- Hf2N2O (P21/m), (010) surface, 6.8 Å film: PBEsol theoretical lowest direct band-gap energy E_dir 1.756 eV